First-principles data

DFT (PBEsol) gives Mn6AuAlC2 [P4/mmm] an average volume per atom of 11.1 A^3/atom.

r2SCAN meta-GGA gives HfMoO5 [No. 107] an average volume per atom of 19.0 A^3/atom.